First-principles data

With r2SCAN+U+rVV10, we obtain for titanium tantalum fluoride (TiTaF7) in I4/mmm, No. 139 an energy gain of the FM state over the most stable alternative spin configuration of -1 meV per magnetic atom.